First-principles data

ZrLi2O3 (C2/m)
functional: r2SCAN
shear modulus: 45 GPa
Young's modulus: 117 GPa

WZnGa2 (I4/mmm)
functional: r2SCAN+rVV10
shear modulus: 114 GPa
Young's modulus: 279 GPa

Ru2ThGe2 (I4/mmm)
functional: r2SCAN
shear modulus: 78 GPa
Young's modulus: 203 GPa

ScHSe (P-6m2)
functional: PBEsol
shear modulus: 82 GPa
Young's modulus: 194 GPa

BaNd18Te21 (P-62m)
functional: r2SCAN+rVV10
shear modulus: 17 GPa
Young's modulus: 45 GPa

Sc2RuAl (Fm-3m)
functional: r2SCAN
shear modulus: 46 GPa
Young's modulus: 121 GPa

Bi2In4S9 (P21/m)
functional: r2SCAN+rVV10
shear modulus: 22 GPa
Young's modulus: 55 GPa

HfGe7O16 (P2)
functional: r2SCAN
shear modulus: 20 GPa
Young's modulus: 41 GPa

MgSnS2 (R-3m)
functional: r2SCAN+rVV10
shear modulus: 37 GPa
Young's modulus: 94 GPa

BiRe3Zr4Ba (P4/nmm)
functional: PBEsol
shear modulus: 37 GPa
Young's modulus: 95 GPa

lammerite (Cu3(AsO4)2) (P21/c)
functional: r2SCAN
shear modulus: 50 GPa
Young's modulus: 129 GPa

WFe2MgSr6O14 (P4)
functional: r2SCAN+U
shear modulus: 75 GPa
Young's modulus: 188 GPa

NiFe4Sb4 (I4/m)
functional: r2SCAN
shear modulus: 18 GPa
Young's modulus: 50 GPa

Hf3ZrO8 (I-42m)
functional: r2SCAN
shear modulus: 63 GPa
Young's modulus: 171 GPa

Zr36Cd18N19 (Amm2)
functional: r2SCAN
shear modulus: 79 GPa
Young's modulus: 198 GPa

MnKP3O9 (P-6c2)
functional: r2SCAN+U
shear modulus: 28 GPa
Young's modulus: 73 GPa